{"compound": "alpha-cristobalite SiO2 (101) surface bearing 4.9 F per square nanometre", "system": "ligand transfer F* + HCl → Cl* + HF, which hands Cl to a top Si atom (originally bonded to 3 O and 1 F), 1.63 nm² supercell", "method": "ωB97M-V//r²SCAN+rVV10", "remark": "r2SCAN+rVV10 missed its lab check on barriers", "intrinsic barrier from the adsorbed state [eV]": 1.90, "apparent activation barrier relative to the separated reactants [eV]": 1.70, "E_a,rev (from the adsorbed products) [eV]": 1.40, "overall barrier including desorption (largest rise from any state to a later one) [eV]": 1.90}
{"compound": "gaseous TeHMe", "system": "name: hydrido(methyl)tellurium", "method": "ωB97M-V//ωB97X-D3(BJ)", "remark": "not checked against measurements", "ionisation energy (vertical) [eV]": 8.35, "adiabatic ionization potential [eV]": 8.33}
{"compound": "NiAl", "space_group": "Pm-3m", "system": "unsupported 0.74-nm-thick nanosheet with (111) faces, made, 9 atomic layers thick, Al-terminated top and bottom, top side covered with 7.1 ordered O adatoms per nm², current in the [10-1] direction at 300 K", "method": "r2SCAN", "remark": "not checked against measurements", "width-normalized ballistic conductance at ΔE_F = -0.2 eV [G₀/nm]": 5.45, "width-normalized ballistic conductance at ΔE_F = -0.1 eV [G₀/nm]": 4.61, "width-normalized ballistic conductance at ΔE_F = +0.1 eV [G₀/nm]": 5.93, "width-normalized ballistic conductance at ΔE_F = +0.2 eV [G₀/nm]": 6.87}
{"compound": "a Mo vacancy near the interface of h-BN on monolayer MoS2", "system": "3.1 Å into the monolayer MoS2 from interface 2, at a site bonded to 6 S", "method": "HSE06+D3(BJ)", "remark": "one site in one model; the carrier is trapped on other atoms nearby; this method missed its lab check", "isotropic part of the 95Mo hyperfine tensor at the atom with the largest spin, charge state -3 [MHz]": 30.9}
{"compound": "Si(001)–Si4O5N2 interface", "system": "N atom (bonded to 4 Si at 1.78 to 1.89 Å; 1.9 Å from the defect's centre; 0.5 Å into the amorphous Si4O5N2 from the interface) at a Si dangling bond (backed by two N and one O) (charge +1; 1.4 Å into the amorphous Si4O5N2 from the interface) in a stack", "method": "HSE06 ΔSCF", "remark": "atoms' shifts narrowly missed their lab check; one small model of the interface", "N 1s binding energy shift relative to the average inside the defect-free amorphous Si4O5N2 [eV]": 1.13}
{"compound": "Si–O bond cleavage in SiH3–OSiH3 (HSQ cluster model) by HF in aqueous solution", "system": "3 extra explicit H2O, [etchant] = 1 M, associative pathway", "method": "r²SCAN-D4/SMD//B3LYP-D4", "remark": "this method missed its lab check; no saddle was found, so a constrained structure stands in for it", "Gibbs energy ΔG of the Si–O bond-breaking transition state TS3 at 25 °C referenced to infinitely separated reactants [kJ mol⁻¹]": 30.2}
{"compound": "the reaction AlHCl2* → AlHCl* + Cl* on Al/Ir-terminated IrAl(110)", "method": "RPBE//rev-vdW-DF2", "transition-state energy referenced to the vapour-phase reactant [eV]": -1.90}
{"compound": "amorphous In2O3", "system": "O atom (bonded to 4 In; 3.79 Å from the defect) (the lower in coupling of 2 such) at an O vacancy holding two H (charge 0; as two H on metals; the missing O was bonded to 4 In; nearest metals In at 2.0 Å, In at 2.2 Å, In at 2.3 Å, In at 2.6 Å and In at 3.7 Å)", "method": "LAK on r²SCAN geometries", "remark": "such values missed their lab check; a learned potential made the glass", "C_Q (e²qQ/h) of ¹⁷O [MHz]": -2.02}
{"compound": "Ru(dmbd)(CO)3 adsorbed on Ru/Si-terminated CsCl-type RuSi(110)", "system": "dmbd: 2,3-dimethylbutadiene", "method": "rev-vdW-DF2", "remark": "this method missed its lab check", "binding energy to the surface (negative if bound) [eV]": -0.80, "energy of formation from Ru(s), CH4(g), H2O(g) and H2(g) [eV]": 10.40}
{"compound": "CHCHO* dissociation into HCO* and CH* on W(110)", "method": "r²SCAN+rVV10//rev-vdW-DF2", "remark": "the same calculation in rev-vdW-DF2 missed its lab check", "activation energy from the adsorbed reactant [eV]": 0.61}
{"compound": "a-Si3N4 with 4.3 NH2/nm² and 4.3 NH/nm²", "system": "HfCl4 adsorbed on a full inhibitor layer of dichlorodimethylsilane (bound by SiMe2Cl2 + H* → SiC2H6Cl* + HCl; 2.6 per nm²), surface cell area 1.16 nm²", "method": "optB88-vdW//r²SCAN+rVV10", "remark": "not checked against measurements; one patch of a glass that a learned potential made; the slab has a lower form", "energy of molecular adsorption, with negative values meaning bound [eV]": -0.73}
{"compound": "zinc-blende GeSi", "space_group": "F-43m", "system": "interstitial N", "method": "HSE06", "nearest-neighbor N-Si distance (charge state +1) [Å]": 1.74, "nearest-neighbor N-Si distance (charge state 0) [Å]": 1.72, "nearest-neighbor N-Si distance (charge state -1) [Å]": 1.70}
{"compound": "perovskite SrTiO3 with 1 In and 1 Ta both substituting for Ti per 8 formula units", "system": "lowest-energy config. found, stress = 0, SG Cm, pseudocubic a ≤ b ≤ c", "method": "LDA", "remark": "not checked against measurements; functionals give different space groups; omits the quantum motion that keeps real SrTiO3 non-polar; includes local shifts around the defects", "mean polar displacement Δ_Ti along a [Å]": 0.078, "average b-axis polar displacement of titanium atoms [Å]": 0.004, "average polar displacement of Ti along c [Å]": 0.004}
{"compound": "MoO2I bound to the silicon-terminated (10-11) face of hexagonal-phase MoSi2", "method": "rev-vdW-DF2", "remark": "this method missed its lab check on binding energies", "adsorption free energy in the harmonic approximation at 200 °C and 10 Pa [eV]": -3.38, "adsorption free energy in the harmonic approximation at 300 °C and 10 Pa [eV]": -3.07, "adsorption free energy in the harmonic approximation at 400 °C and 10 Pa [eV]": -2.76}
{"compound": "cleavage of the Ge–F bond of [GeF4-F]⁻ by OH⁻ in water", "system": "3 extra explicit H2O, [etchant] = 1 M, associative pathway", "method": "ωB97M-V/C-PCM//B3LYP-D4", "remark": "this method missed its lab check; continuum solvation is poor at so high a charge", "G_rel of the reactant complex (RC) at 25 °C, with the infinitely separated reactants set to zero [kJ mol⁻¹]": 44.5, "first transition-state free energy with respect to infinitely separated reactants (germanium–oxygen bond formation and hydrogen transfer, 25 °C) [kJ mol⁻¹]": 47.7, "free energy ΔG of the reaction intermediate referenced to infinitely separated reactants (adduct, 25 °C) [kJ mol⁻¹]": -75.3, "ΔG‡(TS2) with respect to the separated reactants for Ge–F bond scission at 25 °C [kJ mol⁻¹]": -9.9, "ΔG_PC relative to isolated reactants (T = 25 °C) [kJ mol⁻¹]": -54.2}
{"compound": "diamond cubic Si", "space_group": "Fd-3m", "system": "interstitial Al, charge +2, spin 1/2, about Td symmetry", "method": "PBEsol on HSE06 geometries", "remark": "another electronic state than HSE06's; not a gapped ground state in this method", "total aluminum spin population [electrons]": 0.00, "total silicon spin population [electrons]": 1.00}
{"compound": "LiF", "space_group": "Fm-3m", "method": "r2SCAN", "Bader charge of Li (on the site beside 6 F) [e]": 0.91, "Bader charge of F (on the site beside 6 Li) [e]": -0.91}
{"compound": "gas-phase dissociative attachment (e + HfCl(OH)3 → OH⁻ + HfCl(OH)2)", "method": "r²SCAN-D4//ωB97X-D3(BJ)", "remark": "not checked against measurements", "thermochemical threshold at 0 K [eV]": 3.95}
{"compound": "Ba-doped polar orthorhombic Hf0.5Zr0.5O2 (Pca2₁) with Ba on 3.12% of cation sites and charge-compensating vacancies on 1.56% of O sites", "system": "(001) thin film under -1% biaxial strain, one quasirandom Zr16Hf15BaO63 supercell", "method": "r²SCAN+rVV10", "remark": "not checked against measurements", "a [Å]": 5.219, "b [Å]": 4.992, "c [Å]": 5.123}
{"compound": "the gas-phase ion-pair formation e⁻ + SnHI2 → SnHI⁺ + I⁻ + e⁻", "method": "CCSD(T)//ωB97X-D3(BJ)", "remark": "not checked against measurements", "thermochemical threshold at 0 K [eV]": 7.06}
{"compound": "SiH2F2 adsorbed on Si-terminated NbSi2(10-12)", "method": "detailed balance with unit sticking on r²SCAN+rVV10//rev-vdW-DF2", "remark": "the same calculation in rev-vdW-DF2 missed its lab check on binding energies; some starts fell apart, so it may be short-lived", "log10 of the desorption rate constant in s⁻¹ at 200 °C": 7.2, "log10 of the desorption rate constant in s⁻¹ at 300 °C": 8.8, "log10 of the desorption rate constant in s⁻¹ at 400 °C": 10.0}
{"compound": "the gas-phase reaction Mo(OEt)5 → MoH(OEt)4 + MeCHO", "method": "transition-state theory on ωB97M(2)//PBE0-D3(BJ)", "remark": "not checked against measurements; the saddle lies below the separated products", "log10 k_uni (s⁻¹) in the high-pressure limit at 200 °C": -6.6, "log10 k_uni (s⁻¹) in the high-pressure limit at 300 °C": -3.1, "log10 k_uni (s⁻¹) in the high-pressure limit at 400 °C": -0.6}
{"compound": "BaMg2Si2", "space_group": "I4/mmm", "system": "r2SCAN structure", "method": "r²SCAN + SOC", "Sharvin conductance per unit area through the (001) plane [×10¹⁵ S/m²]": 0.100, "Sharvin conductance per unit area through the (100) plane [×10¹⁵ S/m²]": 0.119, "Sharvin conductance per unit area through the (110) plane [×10¹⁵ S/m²]": 0.120, "Sharvin conductance per unit area through the (101) plane [×10¹⁵ S/m²]": 0.120, "Sharvin conductance per unit area through the (111) plane [×10¹⁵ S/m²]": 0.120}
{"compound": "SiC", "space_group": "P6_3mc", "system": "interstitial Ni at the core of the basal 30° Shockley partial dislocation with Si core atoms, 4H polytype, Burgers vector 1/3⟨1-100⟩, line along ⟨11-20⟩, glide plane (0001), core structure: glide set, with its core atoms paired along the line, one defect per 12.3 Å of line", "method": "dielectric-dependent r²SCAN hybrid on r²SCAN geometries", "remark": "the same calculation in r2SCAN missed its lab check in Si", "binding energy to the dislocation (positive = attractive) for a mid-gap Fermi level, charge state +1 at the core and 0 in the bulk [eV]": 1.22}
{"compound": "surface reaction BCl_ads + H_ads → HCl_ads + B_ads on Cu(111)", "method": "r²SCAN+rVV10//rev-vdW-DF2", "remark": "not checked against measurements", "reaction energy for separately adsorbed reactants and products [eV]": 2.27}
{"compound": "wurtzite Al0.75Sc0.25N with Zn on 12.5% of the cation sites and compensating vacancies on 4.17% of the N sites", "system": "stress-free, one quasi-random Al30Sc12Zn6N46 cell", "method": "LDA", "c-axis longitudinal speed of sound under open-circuit conditions [km s⁻¹]": 7.94}
{"compound": "Si-doped m-ZrO2 (P21/c), 12.5 cat% Si", "system": "fully relaxed Zr28Si4O64 supercell, one special quasi-random structure", "method": "r²SCAN+rVV10", "remark": "not checked against measurements; the monoclinic phase is strongly distorted; a more distorted form of the stress-free monoclinic phase is lower", "calculated band gap E_g (counting any defect levels) [eV]": 4.36}
{"compound": "a free-standing (101) film of 6 cation layers cut from polar orthorhombic (Pca21) ZrO2", "system": "polar axis c, with 1 × (F⁻ added on the positive face and O replaced by F on the negative face) per 37 Å² cell", "method": "r²SCAN+rVV10", "remark": "not checked against measurements", "layer-averaged cation Bader charge (cation layer 1, numbered from the positive face of the polarisation) [e]": 2.63, "layer-averaged cation Bader charge (cation layer 2, numbered from the positive face of the polarisation) [e]": 2.67, "layer-averaged cation Bader charge (cation layer 3, numbered from the positive face of the polarisation) [e]": 2.68, "layer-averaged cation Bader charge (cation layer 4, numbered from the positive face of the polarisation) [e]": 2.68, "layer-averaged cation Bader charge (cation layer 5, numbered from the positive face of the polarisation) [e]": 2.68, "layer-averaged cation Bader charge (cation layer 6, numbered from the positive face of the polarisation) [e]": 2.64}
{"compound": "B4 Al0.75Sc0.25N with 2.08% As occupancy of the anion site", "system": "fully relaxed Al36Sc12N47As supercell, one special quasi-random structure", "method": "r2SCAN", "c-axis longitudinal speed of sound under open-circuit conditions [km s⁻¹]": 9.30}
{"compound": "hafnon (HfSiO4)", "system": "migration of the Na interstitial, path: the lowest for long-range travel along one line, charge +1", "method": "PBEsol", "remark": "not checked against measurements", "lowest principal value of the migration dipole tensor, P_saddle − ⟨P_ground⟩ with the ground state averaged over its orientations (positive when it dilates the lattice) [eV]": -1.6, "second-largest eigenvalue of the migration dipole tensor P_sad − ⟨P_gs⟩, ground state averaged over its orientations, positive sign for dilation [eV]": 1.3, "ΔP_max, largest principal elastic dipole of the transition state after subtracting the orientation-averaged ground-state dipole (positive for dilatation of the crystal) [eV]": 2.1}
{"compound": "pseudomorphic Fe on Mo(110)", "method": "PBEsol", "remark": "the same calculation in r2SCAN+rVV10 missed its lab check on wetting", "ΔE per atom for adding monolayer 1 from unstrained bulk metal (< 0 for wetting) [eV]": 0.07, "energy cost per atom of growing monolayer 2 from strain-free bulk metal [eV]": 0.12, "energy cost per atom of growing monolayer 3 from strain-free bulk metal [eV]": 0.28, "Δγ for the first monolayer, bulk-metal reference [J m-2]": 0.16, "binding energy per atom of the first monolayer relative to free atoms (positive = bound) [eV]": 5.59, "overlayer-to-subsurface energy difference per atom, E_sub − E_surf, for the first ML capped by one substrate layer [eV]": 0.35}
{"compound": "interstitial H near the interface of amorphous Al2O3 on β-Ga2O3(-201)", "system": "1.2 Å from interface 2 in a-Al2O3, bonded to 1 O for q = +1 and to 1 Ga for q = -1", "method": "HSE06", "remark": "one site in one model; one charge is only metastable; this method missed its lab check; includes rebonding", "vertical level above valence band of β-Ga2O3 (charge 0 to +1) [eV]": 0.43, "lattice relaxation energy following the vertical 0 → +1 transition [eV]": 5.45, "ΔQ (+1/0) [amu^½ Å]": 4.2}